{"compound": "tetragonal SnIrCa", "space_group": "P4/nmm", "system": "(001) plane strained biaxially by +3%, remaining dimensions unchanged", "method": "DFT (PBEsol)", "remark": "without LO-TO splitting", "top optical phonon [cm⁻¹]": 194}
{"compound": "monoclinic MoCa2O5", "space_group": "C2", "system": "external pressure of 3 GPa", "method": "hybrid DFT (HSE06)", "remark": "without LO-TO splitting", "top optical phonon [cm⁻¹]": 856}
{"compound": "tetragonal PbHg2GeP4", "space_group": "I-4", "method": "PET-OMat-S (machine-learned potential)", "remark": "without LO-TO splitting", "top optical phonon [cm⁻¹]": 327}
{"compound": "tetragonal GaPSe4", "space_group": "P-42c", "system": "external pressure of 0.5 GPa", "method": "HSE06+D3", "remark": "without LO-TO splitting", "top optical phonon [cm⁻¹]": 467}
{"compound": "cubic AlFeMn2", "space_group": "F-43m", "method": "PET-OMat-S (machine-learned potential)", "remark": "without LO-TO splitting", "top optical phonon [cm⁻¹]": 366}
{"compound": "orthorhombic MoWTaNb", "space_group": "Pmmm", "method": "DFT (r2SCAN)", "remark": "without LO-TO splitting", "top optical phonon [cm⁻¹]": 252}
{"compound": "rhombohedral thallium bismuth sulfide (TlBiS2)", "space_group": "R3m", "system": "in the unit cell of TlBiSe2", "method": "DFT (r2SCAN)", "remark": "without LO-TO splitting", "top optical phonon [cm⁻¹]": 229}
{"compound": "tetragonal Ag2PdY3", "space_group": "P4/mmm", "system": "in the unit cell of Y3PdZn2", "method": "hybrid DFT (HSE06)", "remark": "without LO-TO splitting", "top optical phonon [cm⁻¹]": 165}